First-principles data

Sc31AuSe32S16 (No. 12) was studied in r2SCANh, where its theoretical SOC-corrected band gap equals 1.55 eV, its density ρ equals 4.13 g/cc and its formation energy with respect to competing phases equals 19 meV atom⁻¹.

Within DFT (r2SCAN), scandium zirconium oxide (Sc2ZrO5) (No. 63) is found to have a volume of 13.5 Å³ per atom.